r2SCAN+rVV10 run on amorphous SiO2 with 2.1 OSiMe3 and 2.1 OH per nm², C atom (in C5H8O2; bonded to 3 H and C; one of 2 alike) of reacted acetylacetone (enol) (turned into C6H11O2 (with CH3 from the slab, on Si)), coverage 0.69 per nm² (remark: one small patch, and a learned potential made the glass; the surface is metastable, as it has a lower form; other products may be lower) finished: bond length C-H = 1.09 Å, bond length C-C = 1.53 Å, height above the adsorbate-free surface's top heavy atom = 1.4 Å
r2SCAN+rVV10 run on hydroxylated h-La2O3(0001) with 10.0 OH nm⁻², C atom (in C2H3O2; bonded to 3 H and C) of the adsorbed product of the step OH* + AcOH → OAc* + H2O, coverage 0.83 per nm² (remark: one of several forms of this termination; the surface is metastable, as it has a lower form; the product may have lower forms) finished: bond length C-H = 1.09 Å, bond length C-C = 1.51 Å, height above the adsorbate-free surface's top heavy atom = 2.4 Å